{"formula": "MgLaPd2Ga", "sg": "I-4m2", "case": "Ge substituting for Ga, 1 in 5", "xc": "r2SCAN+rVV10", "density of states within about 0.4 eV of the Fermi level [states/eV per atom]": 0.566}
{"formula": "La₂Rh₃Zn", "sg": "R-3m", "case": "neutral antisite La on the Rh sublattice (LaRh), 24-atom cell", "xc": "PBEsol", "density of states within about 0.4 eV of the Fermi level [states/eV per atom]": 0.586}
{"formula": "V₅Se₄", "sg": "I4/m", "case": "Hf at the vanadium position (Hf_V) (12-fold site), 1 in 15", "xc": "HISS", "remark": "doubtful: a missing or small moment may come from starting with too little spin, or none", "density of states within about 0.4 eV of the Fermi level [states/eV per atom]": 0.338}
{"formula": "Zr₂RuPt₃Si₄", "sg": "P-4m2", "case": "Ta at the Zr position (TaZr), 1 in 8", "xc": "r2SCAN+SOC", "density of states within about 0.4 eV of the Fermi level [states/eV per atom]": 0.281}
{"formula": "Mg₅HfAg₄", "sg": "P4/mmm", "case": "neutral missing Mg atom (VMg) (site 2 of 3), 40-atom cell", "xc": "r²SCAN", "density of states within about 0.4 eV of the Fermi level [states/eV per atom]": 0.450}
{"formula": "Nb10Ga6C", "sg": "P-31m", "xc": "SG4", "density of states within about 0.4 eV of the Fermi level [states/eV per atom]": 0.561}
{"formula": "Fe₄Co₃Ni", "sg": "R-3m", "xc": "PBEsol", "density of states within about 0.4 eV of the Fermi level [states/eV per atom]": 0.992, "spin polarisation near the Fermi level [%]": -67.63, "largest spin moment on one atom [μB]": 2.743}
{"formula": "MnVSe₃", "sg": "Pm", "case": "neutral missing Se atom (Va_Se) (next to 3 V), 30-atom cell", "xc": "rVV10", "density of states within about 0.4 eV of the Fermi level [states/eV per atom]": 0.688, "net spin moment of the cell [μB]": 0.012, "largest spin moment on one atom [μB]": 3.223}
{"formula": "Ca₂Ni₄InSb₃", "sg": "C222", "case": "Sr at the Ca position (SrCa), 1 in 6", "xc": "HSE06", "density of states within about 0.4 eV of the Fermi level [states/eV per atom]": 0.390}
{"formula": "CaYNi2As2", "sg": "P63/mmc", "xc": "AM05", "density of states within about 0.4 eV of the Fermi level [states/eV per atom]": 0.570}
{"formula": "Ag14SnGe", "sg": "Amm2", "xc": "LDA", "density of states within about 0.4 eV of the Fermi level [states/eV per atom]": 0.292}
{"formula": "MgCuSb", "sg": "Cmc21", "xc": "r²SCAN", "density of states within about 0.4 eV of the Fermi level [states/eV per atom]": 0.115}
{"formula": "Hf₃Zr₃Ti₂N₈", "sg": "Cm", "case": "neutral missing N atom (VN) (next to 2 Ti and 4 Zr), 48-atom cell", "xc": "v2-sregTM", "density of states within about 0.4 eV of the Fermi level [states/eV per atom]": 0.377}
{"formula": "Ti3W", "sg": "Cmcm", "case": "neutral W-on-Ti antisite (14-fold site), 32-atom cell", "xc": "HSE06", "density of states within about 0.4 eV of the Fermi level [states/eV per atom]": 0.968}
{"formula": "Zr₃V₂Ag", "sg": "P4/mmm", "xc": "WC", "density of states within about 0.4 eV of the Fermi level [states/eV per atom]": 1.385}
{"formula": "Ta₃In₂Se₆", "sg": "C2", "xc": "HSE06", "density of states within about 0.4 eV of the Fermi level [states/eV per atom]": 0.247}
{"formula": "CsLiHgF₆", "sg": "P312", "case": "neutral Li self-interstitial (Liᵢ), 27-atom cell", "xc": "HSE06", "remark": "doubtful: the cells may differ in a second way, such as a distortion that only some of them made, so their differences needn't come from the stated change", "density of states within about 0.4 eV of the Fermi level [states/eV per atom]": 0.296}
{"formula": "Mg₄LaZn₈", "sg": "C2/m", "xc": "r2SCAN+SOC", "density of states within about 0.4 eV of the Fermi level [states/eV per atom]": 0.274}
{"formula": "TaZrS₄", "sg": "P2/m", "case": "neutral Ta self-interstitial (Taᵢ), 24-atom cell", "xc": "rVV10", "density of states within about 0.4 eV of the Fermi level [states/eV per atom]": 0.519}
{"formula": "Ag6ZnSn2", "sg": "Immm", "case": "neutral Zn-on-Ag antisite (11-fold site), 27-atom cell", "xc": "HSE03", "density of states within about 0.4 eV of the Fermi level [states/eV per atom]": 0.277}
{"formula": "TiCu₂", "sg": "Cmcm", "case": "(100) surface, 3.9 Å film", "xc": "WC", "density of states within about 0.4 eV of the Fermi level [states/eV per atom]": 1.101}
{"formula": "IrAgCu₂Al₄", "sg": "P3m1", "xc": "HSE06", "density of states within about 0.4 eV of the Fermi level [states/eV per atom]": 0.192}
{"formula": "TaW₃S₄Se₄", "sg": "Pm", "xc": "HSEsol", "density of states within about 0.4 eV of the Fermi level [states/eV per atom]": 0.206}
{"formula": "VTa₄NbC₆", "sg": "P3m1", "case": "Mn at the vanadium position (Mn_V), 1 in 4", "xc": "HSE06", "density of states within about 0.4 eV of the Fermi level [states/eV per atom]": 0.272, "spin polarisation near the Fermi level [%]": 2.27, "net spin moment of the cell [μB]": 6.512, "largest spin moment on one atom [μB]": 3.546}